{"compound": "C6H6/Mo(110) adsorption system", "method": "RPBE//rev-vdW-DF2", "remark": "the same calculation in rev-vdW-DF2 missed its lab check on binding energies", "harmonic free energy of adsorption at 10 Pa (200 °C) [eV]": 0.23, "harmonic free energy of adsorption at 10 Pa (300 °C) [eV]": 0.49, "harmonic free energy of adsorption at 10 Pa (400 °C) [eV]": 0.74}